AMSET without the carriers' screening of phonons (r²SCAN's bands fitted to HSE06's, with spin-orbit coupling) gives antiperovskite Ca3BiN a relative contribution of polar optical phonons to hole scattering in the pure crystal at 900 K of 98 %, a p-type power factor anisotropy at 900 K (AMSET, best-axis peak over worst-axis value at the same doping) of 1.0, a maximum p-type power factor along the best axis at 900 K from AMSET of 7.6 μW/(cm K²), a p-type conductivity at p = 10¹⁹ cm⁻³ and 900 K (AMSET) of 79 S/cm and a μh (p = 10¹⁹ cm⁻³, 900 K, AMSET) of 49 cm2/V·s.

r²SCAN+U gives the rubidium manganese indium oxide Rb6MnInO6 in #2 an atomic volume of 21.3 Å3/atom.

r²SCAN+rVV10, at 300 K with vibrations gives Bi4As2Se3 in #164 a vibrationally corrected r²SCAN volume at 300 K of 28.43 Å3/atom.

r²SCAN predicts that the lutetium molybdenum oxide Lu2MoO6 in #15 has a net spin moment of 0.00 μB per atom.

derived from AMSET without the carriers' screening of phonons (r²SCAN's bands fitted to HSE06's, with spin-orbit coupling), and from the phonons' Boltzmann equation (r²SCAN+rVV10) gives the calcium lead telluride CaPb4Te5 in #87 (temperature: 300) a maximum p-type thermoelectric figure of merit at 600 K (κL scaled from 300 K) of 1.21.

r²SCAN+rVV10 predicts that Cu2Ge3As2Te2 in Cmc21 has a heat of formation of -0.05 eV per atom.

r²SCAN gives CoNiBe2 intermetallic in #225 a volumetric mass density of 6.60 g cm⁻³, an energy above the lowest-energy combination of other phases of -4 meV atom⁻¹, a cohesive energy per atom of 4.60 eV per atom and an electronic density of states at the Fermi level N(EF) of 0.33 per eV per atom.

r²SCAN predicts that the (100) surface of iridium gallium germanide Ir3Ga3Ge4 in #229 has an E_surf of 1.46 J/m2.

r²SCAN+D4 gives GeI2 in P63/mmc a net spin moment of 0.00 μB per atom.

r²SCAN predicts that the potassium molybdenum oxide KMoO3 in #221 has a reflectance contrast between polarisations at 633 nm of 0 points, an average interband ε2 from 800 to 2500 nm of 0.5, a ⟨σ_abs⟩/V over the 700–1350 nm band for a small sphere in H₂O of 41.7 μm² per μm³ and a ⟨σ_abs⟩/V over the 400–700 nm band for a small sphere in H₂O of 12.3 μm² per μm³.

Meep, on r²SCAN+rVV10 gives the silver molybdenum telluride Ag2Mo3Te6 in #162 (gap: HSE06, wavelength: 340, period: 93, width: 28, height: 140) an ER of the wire-grid polarizer (WGP) at 340 nm of 43.6 dB and an optical transmission through the wire-grid polarizer (WGP) at 340 nm of 61 %.

r²SCAN gives the lithium scandium oxide LiSc3O3 in #221 a maximum on-site magnetic moment of 0.25 μB, a saturation magnetization of 0.22 T, a modulus of the electron spin polarization P(EF) of 40 % and an energy change from FM to the most stable non-FM ordering of 6 meV per magnetic atom.

r²SCAN gives the (010) surface of Ac2Sb3S2 in #63 a vacuum work function of 5.15 eV.

r²SCAN+rVV10 predicts that Ni3PdIn4 in P-6m2 has a volumetric mass density of 8.73 g cm⁻³, an energy above the lowest-energy combination of other phases of 21 meV atom⁻¹, a cohesive energy per atom of 4.01 eV per atom and an electronic density of states at the Fermi level N(EF) of 0.43 per eV per atom.

r²SCAN gives ZnAl4 intermetallic in #87 an atomic volume of 15.8 Å3/atom.

r²SCAN+U predicts that BaCa2WO6 in R3 has a volumetric mass density of 5.80 g cm⁻³ and an energy above the lowest-energy combination of other phases of 42 meV atom⁻¹.

phonons alone in PBEsol, with the spins held in order, at 300 K gives MnPt5 intermetallic in #65 a phonon-limited electron mean free path at 300 K of 9.0 nm and an electron-phonon resistivity ρe-ph at T = 300 K of 10.89 μΩ cm.

anisotropic Eliashberg theory in r²SCAN predicts that the molybdenum carbide Mo3C2 in #70 has a r2SCAN superconducting critical temperature from the anisotropic Eliashberg equations of 16.1 K. Experimentally, Mo3C2 (complex hexagonal, P63/mmc) has a superconducting temperature of 9 K (transition midpoint, quenched, sensitive to quench severity).

r²SCAN predicts that HfPtSn in F-43m has a bulk modulus B0 of 153 GPa.

r²SCAN predicts that the (101) surface of Ag2AlBSe4 in #82 has an E_surf of 0.29 J/m2.

Boltzmann equation in the hybrid HSE06 gives LiInSi2N4 in #82 (temperature: 300) a κl,avg (HSE06, T = 300 K) of 33.0 W/m-K, a lowest principal lattice thermal conductivity (LTC) at 300 K from an HSE06 phonon BTE calculation of 32.46 W/m-K, a κph anisotropy ratio (max/min, 300 K, HSE06-BTE) of 1.02, an average phonon broadening relative to mode frequency at 300 K from the BTE with the HSE06 hybrid functional of 0.50 % and a κC/(κP + κC) at 300 K (phonon BTE, HSE06) of 0.00 %.

G0W0 from r²SCAN predicts that the strontium hafnium nitride Sr4HfN4 in #2 has a G₀W₀ onset energy for fast impact ionization by hot electrons of 5.5 eV, an onset energy of fast impact ionization for holes (G0W0) of 11.7 eV, a G0W0 electron lifetime at 15 eV above the CBM of 0.55 fs and a calculated G0W0 quasiparticle gap used in the ionisation rate calculation of 1.86 eV.

r²SCAN predicts that the (110) surface of Ba3SrSc2Ta2O12 in P21/m has an E_surf of 1.23 J/m2.

a fit to the RPA's screening (on r²SCAN's bands) predicts that InGeSiP in #26 has a screening parameter of 1.20 Å⁻¹.

r²SCAN+rVV10 predicts that the lead selenide Pb2Se5 in #18 has a modulus of rigidity (G) of 14 GPa and a Young modulus of 34 GPa.

r²SCAN gives the (150) surface of copper aluminum silicide Cu3Al4Si4 in #72 an E_surf of 0.93 J/m2.

phonons at Γ and the response to a field (r²SCAN) gives the lithium lanthanum antimonide Li6LaSb3 in #166 (temperature: 900, bands: hse06, carriers: electrons, doping: 19) an εs (AMSET input) of 24.8 and an effective polar-mode energy Epo of 26 meV.

r²SCAN with the gap of HSE06, with independent particles gives In3Ga3TeSe5Cl6 in P1 a k_film(193 nm) of 1.19 and a refractive index n of the film at 193 nm of 2.25.

HSE gives MgS in F-43m (temperature: 300) a BTE-predicted c-direction phonon thermal conductivity κph at 300 K in HSE06 of 42.34 W/m-K.

r²SCAN+rVV10 predicts that the (010) surface of gallium antimonide Ga9Sb13 in #38 has an ionisation energy of 4.70 eV.

r²SCAN gives the (101) surface of indium(I) chloride in #63 an E_surf of 0.10 J/m2.

r²SCAN predicts that GeAsPo3 in #11 has a net spin moment of 0.00 μB per atom.